First-principles data

| Formula | Space group | System | Functional | Remark | Surface formation energy [J/m²] |
|---|---|---|---|---|---|
| monoclinic TiAl2PbO6 | C2/c | (001) surface, 11.1 Å thick layer | DFT-r2SCAN | - | 1.03 |
| Fe5Co3PtNi | P4mm | (110) surface, 5.8 Å film | DFT-HSE06 | doubtful: it includes the strain energy of another functional's geometry | 2.30 |
| orthorhombic Cu7Ag3 | Pmmm | (110) surface, 4.0 Å thick layer | DFT-HSE06 | doubtful: it includes the strain energy of another functional's geometry | 1.10 |
| orthorhombic AgYBaSe3 | Cmcm | (110) surface, 4.0 Å thick layer | DFT-HSE06 | - | 0.61 |
| orthorhombic lithium metasilicate | Cmc2_1 | (110) surface, 9.3 Å thick layer | DFT-PBEsol | - | 0.98 |
| rhombohedral LaOH | R-3m | (11-20) surface, 6.0 Å thick layer | MACE-MPA-0 (machine-learned potential) | - | 0.88 |
| trigonal Mn2PbO6 | P-31m | (11-20) surface, 9.8 Å thick layer | DFT (LDA) | not the ground state; doubtful: it includes the strain energy of another functional's geometry | 0.75 |
| hexagonal In3Ag2RhLa3 | P-62m | (10-10) surface, 13.0 Å thick layer | r²SCAN+SOC | doubtful: it includes the strain energy of another functional's geometry | 0.86 |
| monoclinic SnTi2Ca2O8 | C2/m | (100) surface, 10.4 Å thick layer | rigid-ion Morse (force field) | - | 0.93 |
| orthorhombic Zn5Au6Mg | Immm | (001) surface, 6.6 Å thick layer | r²SCAN+SOC | doubtful: it includes the strain energy of another functional's geometry | 0.96 |
| trigonal ZnCdBa2O2S2 | P3m1 | (11-20) surface, 4.1 Å thick layer | r²SCAN+rVV10 | - | 0.61 |
| Hf2ZrSiC4 | P3m1 | (11-20) surface, 3.5 Å film | DFT-HSE06 | - | 1.59 |
| monoclinic Nb4Ta2CN5 | C2/m | (100) surface, 11.3 Å thick layer | DFT (LDA) | doubtful: it includes the strain energy of another functional's geometry | 2.97 |
| Ni2CuIn2 | P-3m1 | (10-10) surface, 14.3 Å film | DFT-r2SCAN | - | 1.58 |
| Au3In5Sb | Imm2 | (010) surface, 7.0 Å film | DFT-PBEsol | - | 0.67 |
| orthorhombic Al2InAs3 | Cmc2_1 | (110) surface, 12.3 Å thick layer | r²SCAN+SOC | doubtful: it includes the strain energy of another functional's geometry | 0.66 |
| orthorhombic AgBa2 | Pnma | (010) surface, 4.8 Å thick layer | PET-MAD-S 1.6 (machine-learned potential) | - | 0.43 |
| tetragonal YMg2Sr | P4/mmm | (110) surface, 5.6 Å thick layer | DFT (LDA) | doubtful: it includes the strain energy of another functional's geometry | 0.71 |
| orthorhombic NiLaGe2 | Pnma | (001) surface, 15.7 Å thick layer | DFT-r2SCAN | - | 1.23 |
| SrRh2As2 | I4/mmm | (101) surface, 19.1 Å film | DFT-r2SCAN | - | 0.86 |
| monoclinic Zn3SeTe2 | Cc | (010) surface, 12.6 Å thick layer | DFT-HSE06 | - | 0.31 |
| orthorhombic ZnCdTe2 | Pmc2_1 | (010) surface, 7.7 Å thick layer | PET-MAD-S 1.6+D3(BJ) (machine-learned potential) | - | 0.39 |
| HfCoAl | P-62m | (10-10) surface, 17.7 Å film | DFT-PBEsol | - | 2.43 |
| rhombohedral TlAcSe2 | R-3m | (11-20) surface, 9.0 Å thick layer | sX-LDA | doubtful: it includes the strain energy of another functional's geometry | 0.63 |
| Pb5SSe2Te2 | I4mm | (110) surface, 8.8 Å film | r²SCAN+SOC | doubtful: it includes the strain energy of another functional's geometry | 0.18 |
| monoclinic Al3Ga2P5 | C2 | (100) surface, 8.6 Å thick layer | DFT-r2SCAN | - | 1.66 |
| monoclinic Hf4NO | P2_1/c | (001) surface, 14.0 Å thick layer | mBEEF | doubtful: it includes the strain energy of another functional's geometry | 2.51 |
| orthorhombic In6Ti5Hf | Immm | (001) surface, 6.3 Å thick layer | HSE12 | doubtful: it includes the strain energy of another functional's geometry | 1.59 |
| orthorhombic GaAl2PAs2 | Imm2 | (010) surface, 5.9 Å thick layer | DFT (LDA) | doubtful: it includes the strain energy of another functional's geometry | 0.99 |
| monoclinic Sn2Ni2Sr2N | C2/m | (010) surface, 4.2 Å thick layer | r²SCAN+rVV10 | - | 1.14 |
| monoclinic Pt3Co8 | C2/m | (100) surface, 3.9 Å thick layer | MEAM (force field) | - | 2.44 |
| orthorhombic ZnCaBaAs2 | Cmc2_1 | (110) surface, 12.5 Å thick layer | DFT-r2SCAN | doubtful: it includes the strain energy of another functional's geometry | 0.91 |